DFT results

crystal & space group & theory & result \\
\hline
LaNi$_9$Si$_4$ & I4/mcm & r²SCAN & interband ε2 (0.5 eV) 118; interband ε2 (0.75 eV) 69; interband ε2 (1 eV) 33; interband ε2 (1.25 eV) 20; interband ε2 (1.5 eV) 14; interband ε2 (2 eV) 14 \\
AsP$_3$S$_2$Y$_6$ & C2/m & r²SCAN & interband ε2 (3 eV) 7.7; interband ε2 (5 eV) 8.1 \\
SrLaAg4 & Immm & r²SCAN & interband ε2 (3 eV) 5.8; interband ε2 (5 eV) 4.8 \\
InGa2Sn & Cmcm & r²SCAN & interband ε2 (3 eV) 7.9; interband ε2 (5 eV) 1.8 \\
Ba2AuGa3Sn4 & P-4m2 & r²SCAN & interband ε2 (3 eV) 16; interband ε2 (5 eV) 5.6 \\
AuFrTl$_2$ & Cmcm & r²SCAN & interband ε2 (0.5 eV) 34; interband ε2 (0.75 eV) 13; interband ε2 (1 eV) 10; interband ε2 (1.25 eV) 13; interband ε2 (1.5 eV) 17; interband ε2 (2 eV) 12 \\
Mn$_2$O$_6$Pa & I4/mmm & r2SCAN+U & interband ε2 (0.5 eV) 0.59; interband ε2 (0.75 eV) 1.5; interband ε2 (1 eV) 0.73; interband ε2 (1.25 eV) 0.60; interband ε2 (1.5 eV) 0.72; interband ε2 (2 eV) 2.8 \\
Ca6Pd2Si & P-62m & r²SCAN & interband ε2 (3 eV) 7.2; interband ε2 (5 eV) 3.1 \\
Y2AgGa9 & P4/mmm & r²SCAN & interband ε2 (3 eV) 14; interband ε2 (5 eV) 5.3 \\
InSb$_2$Se$_3$ & P$\bar{3}$m1 & r2SCAN+rVV10 & interband ε2 (3 eV) 21; interband ε2 (5 eV) 5.8 \\
Ga$_4$MgPd$_2$Sr & R$\bar{3}$m & r²SCAN & interband ε2 (0.5 eV) 37; interband ε2 (0.75 eV) 29; interband ε2 (1 eV) 32; interband ε2 (1.25 eV) 16; interband ε2 (1.5 eV) 12; interband ε2 (2 eV) 12 \\
Ti2RhPd5 & Pbam & r²SCAN & interband ε2 (0.5 eV) 16; interband ε2 (0.75 eV) 13; interband ε2 (1 eV) 24; interband ε2 (1.25 eV) 41; interband ε2 (1.5 eV) 49; interband ε2 (2 eV) 50 \\